First-principles data

RuCoIrSi6 [I4mm]; DFT (PBE); DOS near E$_{F}$ (about ±0.2 eV) 0.435 states/eV per atom
ordered Hf$_{0.8}$Zr$_{0.2}$N [Immm]; r2SCAN+rVV10; DOS near E$_{F}$ (about ±0.2 eV) 0.289 states/eV per atom